Simulation summary

When RbK3Na2P2 (P3m1) is calculated with PBEsol, the direction-averaged hole mass m$_h$ (harmonic mean) is 0.982 m_0, the polycrystalline shear modulus in the Voigt-Reuss-Hill approximation is 10.85 GPa, the Hill-averaged Young's modulus is 27.03 GPa, the elastic modulus C$_{11}$ is 36.25 GPa and the elastic modulus C$_{12}$ is 12.52 GPa.

We ran HSE06 on Ba$_2$CN$_2$BrCl (Cm, no. 8) (remark: doubtful) and found that its direction-averaged hole mass m$_h$ (harmonic mean) is 6.955 m_0.